At the r²SCAN on HSE06 geometries level, an Y_Al-Ca_Al pair in 2H-AlN (charge +1, spin 1, about Cs symmetry, nucleus: Al with 4 N at 1.85 to 1.95 Å, 1.95 Å from the atom with the most spin, mean of 2 alike) (remark: the isotropic part lacks core polarization) shows an isotropic component of the aluminum-27 hyperfine interaction of -10.4 MHz and a ²⁷Al anisotropic hyperfine constant b (A∥ = a + 2b) of 0.34 MHz.
At the HSE06 level, a Zr_Al-Y_Al pair in α-Al2O3 in R-3c (charge 0, spin 1/2, about C3 symmetry, nucleus: Al with 6 O at 1.84 to 2.01 Å, 3.52 Å from the atom with the most spin, mean of 3 alike) (remark: the isotropic part lacks core polarization) shows an isotropic component of the aluminum-27 hyperfine interaction of 3.63 MHz and a ²⁷Al anisotropic hyperfine constant b (A∥ = a + 2b) of 0.56 MHz.